Computed values

r2SCAN+rVV10 run on Si(001)-(2×1):H surface, apart from the reacting sites, reaction SiH2CH3* + H* → SiH2* + CH4(g) (elimination from an adsorbed fragment; the group's CH3 leaves with the other site's H) at the two atoms of one dimer (Si-SiH2CH3 and Si-H), slab model with a 2.36 nm² lateral cell (remark: the path's product lies well above the lowest) finished: zero-point correction to the reaction energy (to the separated products) = -0.02 eV
ωB97M-V without VV10//ωB97X-D3(BJ) run on gaseous RuCl2(NH2), name: amidodichlororuthenium finished: dipole moment = 4.19 D
rev-vdW-DF2 run on Al(C2H5)Cp adsorbed on Al-terminated Al3Ta(110) finished: net Bader charge on the adsorbate = -0.31 e, work function change on adsorption (one adsorbate per 1.4 nm²) = -0.43 eV, highest harmonic wavenumber of the adsorbate = 3128 cm-1
r²SCAN run on polar orthorhombic (Pca21) ZrO₂, (101) layer biaxially strained by -1% (remark: not checked against measurements) finished: mean static permittivity (at fixed strain) = 25.0, static permittivity normal to the film (at fixed strain) = 25.0, mean optical permittivity = 5.04, static permittivity along the long axis a (at fixed strain) = 21.5, static permittivity along b (at fixed strain) = 26.4, static permittivity along the polar axis c (at fixed strain) = 27.2
r2SCAN with a full core hole run on amorphous-phase Ga₂O₃, O atom (neighbours Ga at 1.84 Å (which has 4 O), Ga at 1.90 Å (5 O), Ga at 1.91 Å (3 O); 3.06 Å from the defect) at an O vacancy (charge 0; the missing O was bonded to 3 Ga; nearest metals Ga at 1.5 Å, Ga at 1.7 Å, Ga at 2.2 Å, Ga at 3.3 Å and Ga at 3.5 Å) (remark: such values missed their lab check; a learned potential made the glass) finished: shift of the onset of the O K-edge absorption (relative to the same atom without the defect) = -0.52 eV, shift of the centroid of the O K-edge absorption (relative to the same atom without the defect) = 0.10 eV
r2SCAN+rVV10 run on WF₆ adsorbate on β-phase Si₃N₄(0001) with 6.0 F and 6.0 NH per nm², molecular adsorption, coverage 0.67 nm⁻² finished: deformation energy of the surface = 0.00 eV, deformation energy of the adsorbate = 0.01 eV, interaction energy of the deformed adsorbate and surface = -0.39 eV, nonlocal dispersion term of the adsorption energy = -0.25 eV
PBEsol on HSE06 geometries run on anatase TiO2 in I41/amd, Cu on Ti's site, charge -1, spin 1, about D2d symmetry, nucleus: Ti with 6 O at 1.90 to 2.01 Å, 3.01 Å from the atom with the most spin, mean of 4 alike (remark: hardly checked against measurements for such a metal) finished: isotropic ⁴⁷Ti hyperfine coupling a = 0.66 MHz, axial ⁴⁷Ti hyperfine coupling b (A∥ = a + 2b) = 0.21 MHz
r2SCAN+rVV10//rev-vdW-DF2 run on conversion of the ring species cyclo[CCH(O)CHCHCHCH]* to cyclo[CCCH(O)CHCHCH]* with release of H* onto Ru(101̄1) (remark: not checked against measurements) finished: reaction energy (each species adsorbed separately) = -0.09 eV
ωB97M-V//ωB97X-D3(BJ) run on gaseous Ta(SiH3)F4, name: tetrafluoro(silyl)tantalum finished: Si 3p share of the orbital emptied by vertical ionization = 43 %, Ta 5d share of the orbital emptied by vertical ionization = 25 %, H 1s share of the orbital emptied by vertical ionization = 10 %, Ta 6s share of the orbital emptied by vertical ionization = 8 %, F 2p share of the orbital emptied by vertical ionization = 7 %, share of the orbital emptied by vertical ionization that lies outside the free atoms' occupied shells = 6 %
r²SCAN run on monoclinic (P21/c) HfO2 with Sr on 3.12% of the cation sites and compensating vacancies on 1.56% of the O sites, stress-free, one quasi-random Hf31SrO63 cell (remark: not checked against measurements) finished: mean optical permittivity = 4.50
rev-vdW-DF2 run on gaseous Zn(C8H17N2)2 (C8H17N2 has SMILES C=C([N-]N(C)C)C(C)(C)C), from the crystal with space group P-1, 2 formula units per primitive cell finished: dipole moment = 0.96 D, mean Zn-C bond length = 2.006 Å, mean Zn-N bond length = 2.269 Å
rev-vdW-DF2 run on dissociation of adsorbed HCHO into adsorbed CH₂ and O on Mo(111) finished: C-O distance in the transition state (breaking bond) = 2.01 Å, magnitude of the transition state's imaginary frequency (rigid slab) = 390 cm-1, net Bader charge on the adsorbate in the transition state = -1.24 e, zero-point correction to the forward barrier = -0.07 eV
LDA run on Mg-V co-doped wurtzite AlN with 25% Mg and 12.5% V on the cation sites, fully relaxed, single Al₃₀Mg₁₂V₆N₄₈ SQS, single domain (remark: not checked against measurements; the gap is narrow, which makes responses unsure) finished: elastic constant C11 = 310 GPa, elastic constant C12 = 133 GPa, elastic constant C13 = 118 GPa, elastic constant C33 = 233 GPa, elastic constant C44 = 89 GPa
PBEsol run on Na-Ga co-doped wurtzite ZnO with 4.17% Na and 4.17% Ga on the cation sites, σ = 0, single SQS configuration, Zn₄₄Na₂Ga₂O₄₈ (remark: not checked against measurements) finished: lattice constant a = 3.240 Å, lattice constant c = 5.223 Å
r2SCAN+rVV10 run on Si(110) surface with all other surface sites capped by H, reaction AsH3(g) → AsH2* + H* (dissociative adsorption; AsH2 goes to the Si atom and H to the Ge atom) at two bonded surface atoms (bare Si and bare Ge), slab model with a 1.25 nm² lateral cell finished: zero-point correction to the activation barrier (from the adsorbed state) = -0.10 eV, zero-point correction to the transition-state energy (relative to the separated reactants) = -0.02 eV, zero-point correction to the adsorption energy before reaction = 0.08 eV, zero-point correction to the reaction energy (from the separated reactants to the product) = 0.07 eV
rev-vdW-DF2 run on CH₂CCH(ads) on W(110) finished: net Bader charge on the adsorbate = -1.36 e, work function change on adsorption (one adsorbate per 1.14 nm²) = -0.29 eV, highest harmonic wavenumber of the adsorbate = 3068 cm-1
harmonic transition-state theory on rev-vdW-DF2 run on reaction CoHCl* + H* → CoCl* + H₂* on the Co(0001) surface (remark: this method missed its lab check on barriers; only an estimate, as no saddle converged) finished: log10 of the forward rate constant in s⁻¹ (200 °C, per site at unit coverages) = 2.2, log10 of the forward rate constant in s⁻¹ (300 °C, per site at unit coverages) = 4.4, log10 of the forward rate constant in s⁻¹ (400 °C, per site at unit coverages) = 5.9, log10 of the backward rate constant in s⁻¹ (300 °C, per site at unit coverages) = 10.1
HSE06 on r2SCAN geometries run on 4H-SiC (P63mc) with As on 2.78% of the C sites (1.3×10²¹ cm⁻³), periodic array of neutral dopants, site beside 4 Si (hexagonal), at the undoped r2SCAN lattice, site symmetry 3m, no spin-orbit coupling (remark: not checked against measurements; another form is close in energy, and other methods may prefer it) finished: Fermi level above the conduction band edge = 0.342 eV
LAK on r2SCAN geometries run on amorphous-phase InGaZnO₄, In atom (bonded to 6 O; 3.76 Å from the defect) at interstitial H (charge +1; as a hydroxyl; nearest metals Ga at 2.4 Å, Zn at 2.4 Å, Zn at 2.5 Å, Zn at 2.8 Å and Ga at 2.9 Å) (remark: such values missed their lab check, which had only other elements; a learned potential made the glass) finished: quadrupole coupling C_Q of ¹¹⁵In = 135 MHz
r2SCAN+rVV10//rev-vdW-DF2 run on elementary step CH₂NCH* → CH₂NC* + H* on β-Mo₂N(001) (Mo/N termination) (remark: the same calculation in rev-vdW-DF2 missed its lab check; the program warned about an electronic state) finished: activation barrier from the adsorbed reactant = 0.56 eV
transition-state theory on r2SCAN+rVV10 run on H-terminated Ge(111), reaction Si2H6(g) + H* → SiH3* + SiH4(g) (exchange with a surface group; the molecule's Si atom gives one of its own H atoms to the leaving group, and takes the surface's) at a surface Ge atom, slab model with a 1.25 nm² lateral cell (remark: not checked against measurements; a higher saddle may lie on the way) finished: log10 of the rate of crossing the barrier in s⁻¹ (from the gas at 1 Torr, per free site, 300 °C) = -11.3, log10 of the rate of crossing the barrier in s⁻¹ (from the gas at 1 Torr, per free site, 400 °C) = -9.2, log10 of the rate of crossing the barrier in s⁻¹ (from the gas at 1 Torr, per free site, 500 °C) = -7.6, log10 of the rate constant of crossing the barrier in s⁻¹ (from the adsorbed state, 300 °C) = -2.9
LDA run on Mg-Ta co-doped wurtzite GaN with 4.17% Mg and 2.08% Ta on the cation sites, fully relaxed, single Ga₄₅Mg₂TaN₄₈ SQS, single domain (remark: not checked against measurements) finished: piezoelectric constant e33 = 0.89 C/m², piezoelectric constant e31 = -0.47 C/m², piezoelectric constant e15 = -0.32 C/m², piezoelectric constant e31,f of a clamped film = -0.71 C/m²
r2SCAN with a full core hole run on amorphous In-Ga-Zn oxide (In:Ga:Zn = 1:1:4), O atom (neighbours Ga at 1.85 Å (which has 4 O), Zn at 1.99 Å (4 O), Zn at 2.06 Å (4 O), Zn at 2.40 Å (4 O); 2.82 Å from the defect) at an O vacancy (charge 0; the missing O was bonded to 2 Ga and 1 Zn; nearest metals Ga at 1.4 Å, Ga at 1.6 Å, Zn at 1.7 Å, Ga at 3.1 Å and Ga at 3.5 Å), 1 eV broadening, energy scale calibrated to ZnO's measured peak (remark: such values missed their lab check; a learned potential made the glass) finished: onset of the O K-edge absorption (where the cross-section reaches 0.25 Mb) = 532.02 eV, centroid of the O K-edge absorption (over 528 to 548 eV) = 538.29 eV, peak energy of the O K-edge absorption (1st of 4 peaks) = 534.5 eV, peak energy of the O K-edge absorption (2nd of 4 peaks) = 537.4 eV, peak energy of the O K-edge absorption (3rd of 4 peaks) = 541.3 eV, peak energy of the O K-edge absorption (4th of 4 peaks) = 543.4 eV
r2SCAN+rVV10 run on hydroxylated α-cristobalite SiO₂(101) with 4.9 single silanols per nm², reaction O-SiCl3* + H2O → O-SiCl2(OH)* + HCl (co-reactant's ligand exchange; following O-H* + SiCl4 → O-SiCl3* + HCl; the grafted Si is bonded to one O of the surface), slab model with a 1.63 nm² lateral cell finished: lower bound on the transition state's imaginary frequency = 183 cm-1
LDA on r2SCAN+rVV10 geometries run on Mg replacing Al at the 180° (101̄0) DW in wurtzite-phase AlN, inversion boundary IDB* with zigzag structure, defect with q = -1, periodic wall area 185 Å² per defect, wall moved without bending (remark: not checked against measurements) finished: barrier for the same area of wall without the defect = 5.791 eV
PBEsol+SOC + Landauer transport run on Si at the Σ11 (113)[11̄0] STGB in fcc Ir, substitutional at Ir site, 2.72 solute atoms/nm² (remark: the same calculation in r2SCAN missed its lab check on pure metals' clean boundaries; may not be converged) finished: specific resistance added to the clean boundary's = 0.181 fΩ m², specific resistance = 0.509 fΩ m², mean electron reflection probability = 49.7 %, Landauer conductance per area = 0.9757 ×10¹⁵ S/m²
binary-encounter-Bethe (BEB) theory on Hartree-Fock orbitals with an ωB97M-V threshold run on gaseous SiH3(NEtMe), name: (ethylmethylamino)silane (remark: not checked against measurements) finished: electron-impact ionization rate coefficient (Maxwellian electrons, kT = 2 eV) = 3.9e-16 m³/s, electron-impact ionization rate coefficient (Maxwellian electrons, kT = 3 eV) = 2.8e-15 m³/s, electron-impact ionization rate coefficient (Maxwellian electrons, kT = 5 eV) = 1.8e-14 m³/s, electron-impact ionization rate coefficient (Maxwellian electrons, kT = 10 eV) = 9.7e-14 m³/s
transition-state theory on ωB97M(2)//PBE0-D3(BJ) with Lindemann falloff run on gas-phase reaction SiCl(CH3)3 → Si(CH2)(CH3)2 + HCl (remark: the same calculation in ωB97M-V missed its lab check on main-group rates; the saddle lies below the separated products) finished: log10 of the rate constant in s⁻¹ (300 °C, in 100 Pa of N2) = -14.8
PBEsol on HSE06 geometries run on non-crystalline SiO₂ layer over a non-crystalline InGaZnO₄ underlayer, model's 7 O atoms bonded to one Ga, one In and one Zn in the amorphous InGaZnO4 in a stack (remark: atoms' shifts narrowly missed their lab check; one small model of the interface) finished: mean initial-state O 1s binding-energy shift (relative to the mean line inside the amorphous InGaZnO4) = -0.17 eV, lowest initial-state O 1s binding-energy shift (relative to the mean line inside the amorphous InGaZnO4) = -0.39 eV, highest initial-state O 1s binding-energy shift (relative to the mean line inside the amorphous InGaZnO4) = 0.06 eV
PBE0-D3(BJ) run on gaseous InCl3(PMe3) finished: dipole moment = 8.65 D, HOMO energy = -8.02 eV, calculated HOMO-LUMO gap = 6.74 eV, zero-point energy = 308.7 kJ/mol, standard entropy at 298 K = 504 J/(mol K), harmonic wavenumber of the strongest infrared band = 356 cm-1
rev-vdW-DF2 run on Rh(CO)₃ on CO/Rh(111) at a precoverage of 4.0 CO/nm², slab area 1.01 × 10⁻¹⁴ cm² per cell finished: net Bader charge on the adsorbate = -0.35 e, work function change on adsorption = -0.07 eV, highest harmonic wavenumber of the adsorbate = 1836 cm-1
rev-vdW-DF2 run on bare α-Al2O3(0001), ordered monolayer of the thiol C12H10S (R-SH → RS* + H*, R = biphenyl-4-yl, H* on a surface anion), 2.56 molecules per nm², 1 per cell finished: mean number of bonds to the surface = 1 per molecule, bond length from the molecule's S to the surface's Al = 2.28 Å